First-principles data

SevenNet-0+D3(BJ) (machine-learned potential) predicts that a nanosheet of HfSe2 (hafnium diselenide) (in-plane εxx = εyy = +1.6%) has an energy relative to the unstrained structure of 4.295 meV atom⁻¹ and a mean in-plane 2D stress (positive = tensile) of 1.048 N/m. PBE predicts that AlN [F-43m] (+1.6% biaxial strain in the (001) plane, other dimensions held) has an energy relative to the unstrained structure of 7.088 meV atom⁻¹ and a mean biaxial stress (tension positive) of 6.445 GPa. PET-OMAD-S (machine-learned potential) predicts that cubic CdPb3Te4 [Pm-3m] (ε_biax = +2.4% in the (001) plane) has an energy relative to the unstrained structure of 12.63 meV atom⁻¹ and a mean biaxial stress (tension positive) of 2.443 GPa. MACE-MPA-0 (machine-learned potential) predicts that rhombohedral Pb4Sn3Se7 [R-3m] (ε_biax = +1% in the (0001) plane) has an energy relative to the unstrained structure of 0.977 meV atom⁻¹ and a mean biaxial stress (tension positive) of 0.535 GPa. rigid-ion Morse (force field) predicts that monoclinic Sc3AlO6 [Cm] (ε_[010] = -1.6%, uniaxial) has an energy relative to the unstrained structure of 2.339 meV atom⁻¹ and a σ (uniaxial, tension positive) of -4.167 GPa. Tersoff (force field) gives zinc blende gallium arsenide (ε_[001] = -3%, uniaxial) an energy relative to the unstrained structure of 6.034 meV atom⁻¹ and a σ (uniaxial, tension positive) of -2.772 GPa. revPBE+SOC predicts that tetragonal Sr2MgWO6 (strontium magnesium tungstate) [I4/m] (-3% (001) biaxial strain, out-of-plane dimension fixed) has an energy relative to the unstrained structure of 21.53 meV atom⁻¹ and a mean biaxial stress (tension positive) of -9.557 GPa. PBEsol gives wurtzite magnesium telluride (ε_biax = +2.4% in the (0001) plane) an energy relative to the unstrained structure of 6.749 meV atom⁻¹ and a mean biaxial stress (tension positive) of 1.333 GPa.